| crystal | symmetry | case | method | remark | result |
|---|---|---|---|---|---|
| BaPtInGe2 | I4mm | - | rMGGAC | - | DOS within ~0.4 eV of E$_F$ 0.328 states/eV per atom |
| α-Cr | - | - | PBEsol | - | DOS within ~0.4 eV of E$_F$ 0.778 states/eV per atom |
| strontium rhodium oxide SrRhO | P4$_2$/mmc | - | optB88-vdW | - | DOS within ~0.4 eV of E$_F$ 0.699 states/eV per atom |
| CoGe$_4$La$_2$PdSi$_2$ | P4mm | superlattice with 1/1 periodicity | WC | - | DOS within ~0.4 eV of E$_F$ 0.352 states/eV per atom |
| CoFe$_6$MnNi$_2$Pd$_2$ | Pm | superlattice with 1/1 periodicity | OFR2 | - | DOS within ~0.4 eV of E$_F$ 0.975 states/eV per atom; spin polarisation near the Fermi level -32.43 %; largest single-site spin moment (m$_{max}$) 2.774 μ_B |
| intermetallic HfZr$_2$Pt$_3$ | Immm | - | vdW-DF2 | - | DOS within ~0.4 eV of E$_F$ 0.734 states/eV per atom |
| iron cobalt germanide Fe$_2$CoGe | F$\bar{4}$3m | - | OFR2 | - | DOS within ~0.4 eV of E$_F$ 0.599 states/eV per atom; spin polarisation near the Fermi level 1.49 %; largest single-site spin moment (m$_{max}$) 2.677 μ_B |
| intermetallic MoCo$_3$Ni$_4$ | I4/mmm | - | TASK | - | DOS within ~0.4 eV of E$_F$ 0.923 states/eV per atom; spin polarisation near the Fermi level -49.06 %; largest single-site spin moment (m$_{max}$) 2.094 μ_B |
| Cu3In | Pm-3m | - | LDA | - | DOS within ~0.4 eV of E$_F$ 0.292 states/eV per atom |
| V2AlC MAX phase | P63/mmc | - | r2SCAN | - | DOS within ~0.4 eV of E$_F$ 0.538 states/eV per atom |
| intermetallic NbGa | I4$_1$/amd | - | PBEsol | - | DOS within ~0.4 eV of E$_F$ 0.343 states/eV per atom |
| In2Au4BiSb | Amm2 | 2 + 2 superlattice | PBEsol | - | DOS within ~0.4 eV of E$_F$ 0.379 states/eV per atom |
| TiTcNiAl | F-43m | - | LDA | doubtful: the average over energy may be far from the value at the Fermi level itself, and can even change the other way | DOS within ~0.4 eV of E$_F$ 0.433 states/eV per atom |
| TiZnGa | P63/mmc | - | LDA | - | DOS within ~0.4 eV of E$_F$ 0.454 states/eV per atom |
| ErPdAsP | P4/nmm | - | MS1 | - | DOS within ~0.4 eV of E$_F$ 0.838 states/eV per atom; spin polarisation near the Fermi level -23.13 %; largest single-site spin moment (m$_{max}$) 2.753 μ_B |
| intermetallic Pt$_5$Cd | Cmmm | - | PBEsol | - | DOS within ~0.4 eV of E$_F$ 0.905 states/eV per atom |
| intermetallic VRu$_2$Zn | P4/mmm | - | AM05 | - | DOS within ~0.4 eV of E$_F$ 0.716 states/eV per atom |
| mercury ruthenium phosphide HgRu$_2$P | Cmcm | - | r2SCAN | - | DOS within ~0.4 eV of E$_F$ 0.663 states/eV per atom |
| AsHfMn$_2$P | Pmmn | superlattice with 2/2 periodicity | PBEsol | - | DOS within ~0.4 eV of E$_F$ 0.826 states/eV per atom |
| ordered Zr$_{0.5}$Ti$_{0.5}$PtSi$_2$ | Amm2 | superlattice with 1/1 periodicity | HSE06 | - | DOS within ~0.4 eV of E$_F$ 0.212 states/eV per atom |
| LuHfMnNi2 | Pmmn | 2 + 2 superlattice | N12 | doubtful: it relaxed to a cell whose proportions differ from the given one's by over 8% | DOS within ~0.4 eV of E$_F$ 1.063 states/eV per atom; spin polarisation near the Fermi level -12.47 %; largest single-site spin moment (m$_{max}$) 2.573 μ_B |
| ordered Pd$_2$AgZn$_{0.5}$Hg$_{0.5}$ | Pmma | superlattice with 2/2 periodicity | r2SCAN | - | DOS within ~0.4 eV of E$_F$ 0.247 states/eV per atom |
| intermetallic SrGa$_3$Al | I4mm | - | mBEEF | - | DOS within ~0.4 eV of E$_F$ 0.233 states/eV per atom |
| ordered Hf$_{0.5}$Ti$_{0.5}$V$_2$MoN$_2$ | Pmn2$_1$ | superlattice with 2/2 periodicity | PBEsol | - | DOS within ~0.4 eV of E$_F$ 0.709 states/eV per atom |
| intermetallic LaRhIn$_2$ | Cmcm | - | SCAN+rVV10 | - | DOS within ~0.4 eV of E$_F$ 0.424 states/eV per atom |
| rock-salt HgTe | Fm-3m | - | AM05 | - | DOS within ~0.4 eV of E$_F$ 0.498 states/eV per atom |
| Hf2ZrTiN2 | Pm | 1 + 1 superlattice | SG4 | - | DOS within ~0.4 eV of E$_F$ 0.745 states/eV per atom |
| vanadium cobalt nickel silicide V$_2$CoNiSi$_2$ | P$\bar{6}$m2 | superlattice with 1/1 periodicity | PBEsol | - | DOS within ~0.4 eV of E$_F$ 1.004 states/eV per atom |
| intermetallic PtAuNiGa | P4/mmm | superlattice with 2/2 periodicity | r2SCAN | doubtful | DOS within ~0.4 eV of E$_F$ 0.679 states/eV per atom |
| intermetallic TiRhCu$_2$Ni$_2$ | Imm2 | superlattice with 1/1 periodicity | r2SCAN+rVV10 | doubtful: the average over energy may be far from the value at the Fermi level itself, and can even change the other way | DOS within ~0.4 eV of E$_F$ 0.860 states/eV per atom |
| Nb4Se3S3 | Pm | 1 + 1 superlattice | GFN1-xTB (tight binding) | doubtful: the cell's symmetry or starting geometry may have kept it from a lower structure | DOS within ~0.4 eV of E$_F$ 1.053 states/eV per atom |
| calcium cobalt silicide CaCoSi | P4/nmm | - | v2-sregTM | - | DOS within ~0.4 eV of E$_F$ 0.578 states/eV per atom |